Simulation summary

compound; symmetry; case; theory; remark; result
bare Si(001)-2×1 surface; -; "reaction SiH4(g) → SiH3* + H* (dissociative adsorption; SiH3 goes to the As atom and H to the Si atom) at the two atoms of one dimer (bare Si and bare As), 2.36 nm² cell"; r2SCAN+rVV10; -; "zero-point energy correction to the activation energy from the adsorbed state -0.01 eV; change in the transition-state energy on including ZPE, versus separated reactants 0.02 eV; ZPE contribution to the adsorption energy of the precursor state before reaction 0.03 eV; zero-point energy correction to the reaction energy from the separated reactants to the product 0.06 eV"
amorphous oxide with a metal composition of In:Ga:Zn = 1:1:4; -; Zn atom (bonded to 4 O at 1.90 to 2.02 Å), defect-free, quenched sample 1; r2SCAN with semicore states; "such values missed their lab check; a learned potential made the glass"; ⁶⁷Zn quadrupolar coupling constant C_Q -18.7 MHz
Si28B6P4O75 model of BPSG with three B and two P for every 14 Si; -; reaction P-O + NH3 → P-NH2 + H-O of one molecule with one P-O bond, at one 1.58 Å bond picked as typical, with the attacked P bonded to 4 O, and the leaving O to 1 B and 1 P at an angle of 140° to the bond; rev-vdW-DF2 on r2SCAN+rVV10 geometries; "the same calculation in r2SCAN+rVV10 missed its lab check on reaction energies; the glass is a bond-switching model; other bonds change too"; energy change on reaction, starting from the free gas and the gas-free glass (negative when favoured) -0.07 eV
single Cs atom on suspended graphene with a one-ring pore (six C atoms removed) and N substituted at its 6 rim sites; -; -; r2SCAN+rVV10; "not checked against measurements; leaving the opening costs more"; barrier to cross the sheet from its landing position 0.57 eV
cubic W; Im-3m; free-standing (111) nanofilm (thickness 1.19 nm), 13 atomic layers, 300 K, current along [10-1]; r²SCAN; not checked against measurements; "ballistic conductance per unit width for a Fermi level shift of -0.2 eV 6.98 G₀/nm; ballistic conductance per unit width for a Fermi level shift of -0.1 eV 6.76 G₀/nm; ballistic conductance per unit width for a Fermi level shift of +0.1 eV 7.00 G₀/nm; ballistic conductance per unit width for a Fermi level shift of +0.2 eV 6.02 G₀/nm"
a free-standing (110) film of 12 cation layers cut from anatase (I41/amd) TiO2; -; bare; LDA on r2SCAN+rVV10 geometries; not checked against measurements; "surface energy σ (mean of both faces) 1.42 J/m2; absolute vacuum-level difference between the two surfaces 0.01 eV"
two-atom system of uncharged As and Pb in free space; -; lowest electronic state found, relative to the separate atoms; scalar-relativistic ωB97M-V; not checked against measurements; "interaction energy at a separation of 0.8 Å 604.7 eV; interaction energy at a separation of 0.9 Å 371.3 eV; interaction energy at a separation of 1 Å 230.1 eV"
dissociative electron attachment to gas-phase SnCl3(OAc) yielding rearranged SnCl2(OAc)⁻ and Cl; -; -; PBE0-D3(BJ)//ωB97X-D3(BJ); not checked against measurements; thermodynamic energy threshold E_thr at 0 K -0.26 eV
a-InGaZnO4; -; "O atom (bonded to 1 In, 1 Ga and 2 Zn; 3.75 Å from the defect) at an O vacancy (charge 0; the missing O was bonded to 3 In and 1 Ga; nearest metals In at 1.9 Å, In at 2.0 Å, In at 2.5 Å, Ga at 2.5 Å and Ga at 2.9 Å)"; r²SCAN; "such values missed their lab check; a learned potential made the glass"; "¹⁷O C_Q 3.00 MHz; η (EFG) 0.43"
ilmenite AgBiO3; -; r2SCAN structure; HSE06 + Boltzmann transport with a constant mean free path; "the same calculation in r2SCAN missed its lab check; its Fermi surface is small, so slight doping could change this greatly; this method found a gap on its coarse mesh, which may be false"; "single-band carrier concentration at 295 K from the absolute value of the mean RH 0.00262 ×10²² cm⁻³; 295 K Hall mobility per nm of MFP 13.7 cm²/(V s)"
MeOH adsorbed on fluorinated β-Ga2O3(010), with 2.9 terminal F and 8.7 bridging F per nm²; -; coverage 0.73 per nm², intact; RPBE-D3//r2SCAN+rVV10; "not checked against measurements; the surface is metastable, as it has a lower form"; adsorption energy, defined as E(adsorbate/surface) − E(surface) − E(free adsorbate) -1.37 eV
NiB; Cmcm; (011) top surface, current in that plane and perpendicular to [100], single crystal with fully diffuse surfaces; r2SCAN + a Boltzmann size-effect model; "not checked against measurements; its bulk resistivity comes from a calculation that missed its lab check"; "electrical resistivity as a 5 nm thin film at 295 K 20.0 micro-ohm cm; electrical resistivity as a 10 nm thin film at 295 K 14.9 micro-ohm cm; electrical resistivity as a 20 nm thin film at 295 K 12.1 micro-ohm cm"
hydrogenated silicon-rich silicon nitride (SRN, a-SiN:H, H atomic fraction 13%) represented by Si52N56H16; -; reaction Si-Si + H2O → Si-OH + H-Si of one molecule with one Si-Si bond, at one 2.6 Å bond picked for a low transition state, with the attacked Si bonded to 2 N and 2 Si, and the leaving Si to 1 N and 3 Si at angles of 109°, 112° and 126° to the bond; r2SCAN on r2SCAN+rVV10 geometries; "the same calculation in r2SCAN+rVV10 missed its lab check on reaction energies; the glass is a bond-switching model"; energy change on reaction, starting from the free gas and the gas-free glass (negative when favoured) -1.01 eV
amorphous In-Ga-Zn oxide (In:Ga:Zn = 5:1:3); -; O atom (bonded to 3 In at 2.10 to 2.15 Å), defect-free, quenched sample 1; r²SCAN; "such values missed their lab check; a learned potential made the glass"; "¹⁷O C_Q 3.69 MHz; η (EFG) 0.27"
model 2 of the a-SiO2/a-InGaZnO4 interface with a nearby O vacancy and added Cl; -; 6.6 Å into the amorphous InGaZnO4 from interface 1; HISS; "one site in one model; not checked against measurements"; "chlorine binding energy (positive when bound, relative to the free atom) for a charge-conserving reaction at q = +1 4.55 eV; binding energy of Cl relative to a free Cl atom (positive if bound), Fermi level at the CBM of amorphous InGaZnO4 3.46 eV"
reactant complex of the gas-phase reaction Hf(CH3)2Cp2 + Si(OH)(CH3)(OSiH3)2 → Hf(OSi(CH3)(OSiH3)2)(CH3)Cp2 + CH4; -; "singlet; second reactant: a molecular model of a silanol beside a methyl; surface modeled: a low-k organosilicate"; ωB97X-D3(BJ); -; "H–C distance (bond formed in the reaction) 2.16 angstrom; H–C Mayer BO (bond made in the reaction) 0.10"
wurtzite GaN with Ca on 12.5% of the cation sites and Sn on 12.5% of the cation sites; -; stress-free, one quasi-random Ga36Ca6Sn6N48 cell; r2SCAN+rVV10; not checked against measurements; "cell parameter a 3.295 angstrom; c lattice parameter 5.298 angstrom"
OH on Al-terminated Al3Ti(110); -; -; optB88-vdW//rev-vdW-DF2; the same calculation in rev-vdW-DF2 missed its lab check; energy of formation from H2O(g) and H2(g) -1.36 eV
gaseous Ni(NH3); -; name: amminenickel; ωB97M-V//ωB97X-D3(BJ); "a ground state's spin is unsure; spin-contaminated"; ground-state spin multiplicity (2S + 1) 1
porous OSG (SiCOH) with CH3/Si = 2/3 (Si27C18O45H54 cell); -; reaction Si-O + H2 → Si-H + H-O of one molecule with one Si-O bond, at one 1.64 Å bond picked for a low transition state and for a low product, with the attacked Si bonded to 3 O and 1 C, and the leaving O to 2 Si at an angle of 128° to the bond; r2SCAN+rVV10; "this method missed its lab check on reaction energies; the glass is a bond-switching model"; energy change on reaction, starting from the free gas and the gas-free glass (negative when favoured) 0.95 eV
Si-terminated C49-TiSi2(021) slab (cell edges a < c < b) with adsorbed CH3Cl; -; -; rev-vdW-DF2; -; "max. C-H bond length (adsorbate) 1.10 angstrom; C–Cl bond distance in the adsorbate 1.80 angstrom"
parallel bilayer of H-WTe2 on H-MoTe2 in AbA BcB stacking; -; sites lettered from the bottom, anions in capitals, strained to a common lattice; optB86b-vdW; "not checked against measurements; sensitive to the choice of valence shells"; vertical separation between the closest atomic planes of neighboring layers 3.464 angstrom
Laves phase CsBi2; Fd-3m; r2SCAN structure; LAK + Boltzmann transport with a constant mean free path; "the same calculation in r2SCAN missed its lab check; without dispersion, so weakly bound layers or chains may lie too far apart"; ordinary low-field Hall coefficient RH at 295 K (negative for electrons) -0.442 ×10⁻¹⁰ m³/C
H-transfer step from adsorbed CCHCHCHC(C)O to the Ir(211) surface, CCHCHCHC(C)O* → CCHCHCC(C)O* + H*; -; -; harmonic transition-state theory on RPBE//rev-vdW-DF2; -; "log10 of the rate constant of the forward reaction in s⁻¹ at 200 °C 7.1; log10 of the rate constant of the forward reaction in s⁻¹ at 300 °C 8.2; log10 of the rate constant of the forward reaction in s⁻¹ at 400 °C 9.0; 300 °C reverse rate constant per site at unit coverages, log10(k/s⁻¹) 4.7"
amorphous MoO3, OH coverage 4.1 nm⁻² (native MoOx model); -; "H2O adsorbed on a full inhibitor layer of aniline (bound by aniline + OH* → C6H6N* + H2O; 2.7 per nm²), 1.46 nm² cell"; transition-state theory on optB88-vdW//r2SCAN+rVV10; "r2SCAN+rVV10 missed its lab check on layers' densities and losses; one patch of a glass that a learned potential made"; "Ea(molecular desorption, 250 °C) in the Arrhenius rate law 0.42 eV; log10[k_des,mol (s⁻¹)] at 150 °C 11.4; log10[k_des,mol (s⁻¹)] at 250 °C 12.3; log10[k_des,mol (s⁻¹)] at 350 °C 13.0"
amorphous SiBCN with 8 at.% H (Si28B24N54C8H10 model); -; reaction B-C + H2O → B-OH + H-C of one molecule with one B-C bond, at one 1.61 Å bond picked as typical, with the attacked B bonded to 2 N and 1 C, and the leaving C to 1 B and 3 Si at angles of 102°, 110° and 132° to the bond; rev-vdW-DF2 on r2SCAN+rVV10 geometries; "the same calculation in r2SCAN+rVV10 missed its lab check on reaction energies; the glass is a bond-switching model; this glass's gap and easiest reactions may be those of defects"; energy change on reaction, starting from the free gas and the gas-free glass (negative when favoured) -0.90 eV
O-site vacancy in 3:1 In:Ga amorphous oxide (cation atomic ratio); -; 180-atom sample no. 6; r²SCAN; "a learned potential made the glass; not checked against measurements; the RPA puts such levels lower in energy"; Ec − E(+2/0), lowest-energy site for each charge state -0.44 eV
borosilicate glass with an atomic ratio B:Si = 4:15 (modeled as Si30B8O72); -; reaction Si-O + H2O → Si-OH + H-O of one molecule with one Si-O bond, lowest found in a search over such bonds; PBE0-D3(BJ) on r2SCAN+rVV10 geometries; "barely checked against measurements; the glass is a bond-switching model; probably about 0.2 eV too low, to judge by coupled cluster on molecules"; relative TS energy ΔETS (w.r.t. the gas-phase reactant and guest-free glass) 0.46 eV
gaseous Y(SiH3)Cl2; -; name: dichloro(silyl)yttrium; binary-encounter-Bethe (BEB) theory on Hartree-Fock orbitals with an ωB97M-V threshold; "not checked against measurements; Hartree-Fock's electronic state may differ from DFT's"; "σ_ion (total, electron impact, 10 eV) 0.243 Å²; σ_ion (total, electron impact, 12 eV) 0.747 Å²; σ_ion (total, electron impact, 15 eV) 2.93 Å²; σ_ion (total, electron impact, 20 eV) 6.86 Å²; σ_ion (total, electron impact, 30 eV) 11.5 Å²; σ_ion (total, electron impact, 50 eV) 14.6 Å²"
CH3CHCHC adsorbed on Si-terminated Mo3Si(110); -; -; r2SCAN+rVV10//rev-vdW-DF2; the same calculation in rev-vdW-DF2 missed its lab check; energy of formation from CH4(g) and H2(g) 3.97 eV
gas-phase reaction Hf(NMe2)2(OH)2 → Hf(NMe2)(OH)2 + NMe2; -; -; r2SCAN-D4//PBE0-D3(BJ); not checked against measurements; bond strength as the dissociation enthalpy at T = 298 K 347.9 kJ/mol
a-HfO2/a-SiO2 between TiN(001) electrodes with 1.7 extra O atoms per nm²; -; "N atom (bonded to 5 Ti at 2.11 to 2.17 Å and 1 Hf at 2.19 Å; in the electrode's outer plane against the amorphous HfO2) in a stack"; r2SCAN ΔSCF; "atoms' shifts narrowly missed their lab check; one small model of the interface"; "EB(N 1s) relative to EF, calibrated to one measured peak 397.20 eV; ΔBE (N 1s, vs. electrode-interior mean) 0.02 eV"